bare TiN(100) vs. amorphous SiO₂ (4.1 OH nm⁻²), initial uptake of tricarbonyl(trimethylenemethane)ruthenium after the inhibitor butylphosphonic acid (100 Pa; a layer with a one-molecule gap in each cell wherever it stays), precursor pressure at the surface 10 Pa by transition-state theory on optB88-vdW//r2SCAN+rVV10 (no better than guessing on published processes) (remark: r2SCAN+rVV10 missed its lab check on sticking probabilities; first steps on ideal surfaces, not a film's selectivity; one patch of a glass that a learned potential made; the reference surface relaxed to a lower form; the slab has a lower form; this approach missed its lab check on selectivity; uptake on SiO2 may be too high; uptake on TiN(100) may be too low) => orders of magnitude in uptake-rate ratio, TiN(100) over SiO₂, at 150 °C -31.9, orders of magnitude in uptake-rate ratio, TiN(100) over SiO₂, at 250 °C -25.9, orders of magnitude in uptake-rate ratio, TiN(100) over SiO₂, at 350 °C -21.8